{"formula": "trinickel phosphide (Ni3P)", "sg": "I-4", "xc": "DFT-LDA", "formation energy per atom [eV/atom]": -0.54, "experiment": "formation enthalpy = -52.57 kcal/mol (298 K)"}
{"formula": "delafossite palladium cobaltate", "xc": "vdW-DF2", "modulus of elasticity in shear (isotropic) [GPa]": 78.9, "Young's modulus (isotropic average) [GPa]": 205, "isotropic Poisson ratio ν": 0.298, "c11 [GPa]": 267, "c12 [GPa]": 95.6, "c13 [GPa]": 98.3}